Calculated properties

When substitutional N on the O site in Y3ScO6 [Cmc2_1, no. 36] (4a (0, 0.48, 0.83)) is calculated with r2SCAN with HSE06 band edges, the unpaired-electron count n_unp at a net charge of +3 is 2, the unpaired-electron count n_unp at a net charge of +2 is 1, the unpaired-electron count n_unp at a net charge of +1 is 0.00, the unpaired-electron count n_unp at a net charge of 0 is 1 and the unpaired-electron count n_unp at a net charge of -1 is 0.00.